When tetragonal VWMoPd in P4mm (P4mm order with 43% unlike pairs) is calculated with PET-OMat-S (machine-learned potential), the total energy with respect to the I4mm-ordered phase is -37.38 meV atom⁻¹.

When PdRh3Ni4As2P2 in P1 is calculated with SevenNet-l3i5 (machine-learned potential), the total energy with respect to the I4mm-ordered phase is -16.65 meV atom⁻¹.

We ran r²SCAN+rVV10+SOC on orthorhombic KRb3Li4Te4 in Amm2 (remark: doubtful: it includes the strain energy of another functional's geometry) and found that its total energy with respect to the I4mm-ordered phase is 0.019 meV atom⁻¹.

When orthorhombic Rb2I3BrF2 in Amm2 (Amm2 order with 0% unlike pairs) is calculated with r²SCAN+SOC (remark: doubtful: it includes the strain energy of another functional's geometry), the total energy with respect to the I4mm-ordered phase is 26.18 meV atom⁻¹.

When orthorhombic MgFePd6 in Cmmm is calculated with vdW-DF2 (remark: doubtful: it includes the strain energy of another functional's geometry), the total energy with respect to the I4mm-ordered phase is 0.114 meV atom⁻¹.

We ran B3PW91 on orthorhombic La3NdTe4Cl4 in Pmm2 (remark: doubtful: it includes the strain energy of another functional's geometry) and found that its total energy with respect to the I4mm-ordered phase is -0.315 meV atom⁻¹.

We ran HSEsol on BaSrCa4P2Bi2 in P4mm (P4mm order with 0% unlike pairs) (remark: doubtful: it includes the strain energy of another functional's geometry) and found that its total energy with respect to the I4mm-ordered phase is -2.300 meV atom⁻¹.

When Sc4In3N7 in I4/mmm (I4/mmm order with 38% unlike pairs) is calculated with PBEsol, the total energy with respect to the I4mm-ordered phase is -3.072 meV atom⁻¹.

When MgCo2AsP in Cm is calculated with HISS (remark: doubtful: it includes the strain energy of another functional's geometry), the total energy with respect to the I4mm-ordered phase is -5.449 meV atom⁻¹.

We ran LDA on triclinic Nb3MoAl4 in P-1 (remark: doubtful: it includes the strain energy of another functional's geometry) and found that its total energy with respect to the I4mm-ordered phase is 2.562 meV atom⁻¹.

When orthorhombic Ti3VMo4Pd4 in Pmm2 is calculated with SevenNet-l3i5 (machine-learned potential), the total energy with respect to the I4mm-ordered phase is 1.177 meV atom⁻¹.

We ran WC on orthorhombic CsRbMgI4 in Cmcm (remark: doubtful: it includes the strain energy of another functional's geometry) and found that its total energy with respect to the I4mm-ordered phase is 0.350 meV atom⁻¹.